{"formula": "tetragonal TaSbO5", "sg": "I4mm", "case": "external pressure of 20 GPa", "xc": "LAK", "electron effective mass [electron masses]": 0.87}
{"formula": "Si2N2O", "sg": "Cmc21", "xc": "revPBE+D3", "electron effective mass [electron masses]": 0.62}
{"formula": "cubic sodium hexafluorogallate (Na3GaF6)", "sg": "Fm-3m", "case": "at the lattice parameters of Na3InF6", "xc": "PBEsol", "electron effective mass [electron masses]": 0.56}
{"formula": "rhombohedral HfCd2GeO6", "sg": "R3", "xc": "PBE", "electron effective mass [electron masses]": 0.27}
{"formula": "baddeleyite-type hafnium dioxide", "case": "-1.5% (100) biaxial strain", "xc": "PBEsol", "electron effective mass [electron masses]": 1.46}
{"formula": "monoclinic SnSiO4", "sg": "C2", "xc": "r²SCAN", "electron effective mass [electron masses]": 0.62}
{"formula": "orthorhombic SnTi2Ba3O9", "sg": "Cmmm", "xc": "PBE+U", "remark": "doubtful", "electron effective mass [electron masses]": 1.50}
{"formula": "rhombohedral AlGaAsSb", "sg": "R3m", "xc": "r²SCAN", "remark": "doubtful", "electron effective mass [electron masses]": 0.22}
{"formula": "Ga2ScAlO6", "sg": "P1", "case": "+1.5% biaxial strain in the (100) plane, other dimensions held", "xc": "PBEsol", "electron effective mass [electron masses]": 0.34}
{"formula": "triclinic Mo2GaLiO8", "sg": "P-1", "xc": "r2SCAN+SOC", "remark": "doubtful", "electron effective mass [electron masses]": 4.72}
{"formula": "montroydite (HgO)", "sg": "Pnma", "xc": "r2SCAN+D3(BJ)", "remark": "doubtful", "electron effective mass [electron masses]": 1.06}
{"formula": "monoclinic ruthenium(VIII) oxide (RuO4)", "sg": "C2/c", "case": "uniaxial strain ∥ [001]: -0.8%", "xc": "r2SCAN+D3(BJ)", "electron effective mass [electron masses]": 2.33}
{"formula": "trigonal SnHfS4", "sg": "P3m1", "xc": "r2SCAN+D3(BJ)", "electron effective mass [electron masses]": 0.57}
{"formula": "orthorhombic Sc5GaN6", "sg": "Amm2", "case": "-0.5% (001) biaxial strain", "xc": "r²SCAN", "electron effective mass [electron masses]": 0.52}
{"formula": "titania(B)", "xc": "GFN1-xTB (tight binding)", "remark": "doubtful", "electron effective mass [electron masses]": 2.45, "expt.": "TiO2 (anatase, I41/amd): electron mass 1 m_e (single crystal)"}
{"formula": "InSc3N4", "sg": "P-6m2", "case": "+0.75% shear strain between [11-20] and [0001]", "xc": "PBE", "electron effective mass [electron masses]": 0.25}